First-principles data

Ir4Sb3AsTe4 (P1) by HSE06 (remark: doubtful: two programs disagree under PBEsol) => formation energy per atom -0.6 eV per atom
Sr2TiO3F2(1 0 0) slab (P4/nmm), film 9.4 angstroms in thickness by r2SCAN => electron affinity χ 2.5 eV
InGa4PAs4 (R3m), (11-20) surface, 8.1 Å film by HSE06 => surface energy γ 0.6 J/m²
Sn2MnTe4 (C2/m) by TM => net magnetization 0.5 μB/atom
InGaAl3Sb5 (Imm2) by HSEsol => calculated energy band gap 1.2 eV
Ca3InGa (Cmcm) by PBEsol (remark: without LO-TO splitting) => highest phonon wavenumber at q = 0 (without LO–TO splitting) 196 cm⁻¹
TiIr6Rh (Fm-3m), Co at the Rh position, 1-in-4 replacement by r²SCAN+rVV10 (remark: doubtful) => net magnetic moment of the simulation cell (spin only) 1.857 Bohr magnetons
ZrRuCo4 (F-43m) by r2SCAN => mean atomic volume 13 Å^3/atom
BaMgAu2Zn2(10-10) slab (P-3m1), film 15.6 angstroms in thickness by r2SCAN => vacuum work function 3.8 eV
Sb2SSeI2 (Pm), isolated sheet, 1-layer-thick film by r²SCAN+D3(BJ) (remark: doubtful) => E_vac − E_VBM 5.9 eV
clinopyroxene NaInGe2O6, neutral antisite Na on the In sublattice, 40 atoms/cell by B3LYP => calculated maximum gap around the Fermi energy 2.695 eV, calculated HOMO-LUMO gap 1.879 eV, net magnetic moment of the simulation cell (spin only) 2 Bohr magnetons, maximum site-projected spin moment 0.718 Bohr magnetons
InGa2N2As (Imm2) by r2SCAN => lattice parameter along the a axis 3.489 Å, length of lattice vector b 3.629 Å, cell parameter along the c axis 15.13 Å, mass density 6.193 g/cm3, mean NN distance 2.103 Å, minimum interatomic distance 2.001 Å
Ga3Al3P4Sb2 (Cm), Ge substituting for Al (site 1 of 3), 1 in 9 by LDA => calculated maximum gap around the Fermi energy 0.338 eV, calculated HOMO-LUMO gap 0.000 eV
MgPt5Ag2(1 0 0) slab (I4/mmm), film 5.9 angstroms in thickness by HSE06 => vacuum work function 4.9 eV
Bi3AsS3(0 1 0) slab (P21/m), film 6.2 angstroms in thickness by HSE06 => electron affinity χ 4.5 eV
VIn7Se8 (Pm), dopant pair: middle by PET-OMat-S+D3(BJ) (machine-learned potential) (remark: doubtful: it relaxed to a cell whose proportions differ from the given one's by over 8%) => E(pair) − E(isolated defects) -0.299 eV
La5Ag2In (I4/mcm), neutral La-site vacancy (14-fold site), 32-atom cell, chemical potentials of the pure elements by LDA (remark: doubtful: it includes the strain energy of another functional's geometry) => defect formation energy 1.5 eV
La9ScSn2 (P4/mmm), neutral La vacancy (site 3 of 4), 24-atom cell by HISS => electronic density of states near the Fermi level (within about 0.4 eV) 1.017 states/eV per atom
Pb3Sn3S4TeSe (Cm) by LDA (remark: doubtful: it includes the strain energy of another functional's geometry) => formation energy per atom -0.5 eV per atom
Si2CGe (Cm) by LAK => electronic density of states near the Fermi level (within about 0.4 eV) 0.056 states/eV per atom
MoAlN2 (P3m1) by PBEsol => mean atomic volume 11 Å^3/atom
Sc3Rh4Ga (R-3m), Cu at the Rh position (8-fold site), 1-in-16 replacement by r2SCAN => lattice parameter along the a axis 4.453 Å, cell parameter along the c axis 21.90 Å, average distance from the impurity site to the 8 nearest atoms 2.708 Å, ΔV_atom/V_atom 0.089 %
V3Cr4 (R-3), Ti at the Cr position (next to 8 Cr), 1-in-16 replacement by r²SCAN+rVV10 => ΔE_sub 0.3 eV
Ta5Mo3(0 1 0) slab (C2/m), film 4.8 angstroms in thickness by EAM (force field) => surface energy γ 2.5 J/m²